Computed values

HSE06 gives the (11$\bar{2}$0) LaFe$_2$Si surface (space group R3m) (slab thickness = 3.9 Å) a net magnetic moment μ of 1.26 Bohr magnetons per atom. r2SCAN+D3(BJ) predicts that P substituting for Te (P$_{Te}$) (site 1 of 3) in TiPt$_2$Se$_3$Te$_3$ (space group P3m1) (substitution level 1/12) has a ΔE$_{sub}$ of 0.58 eV.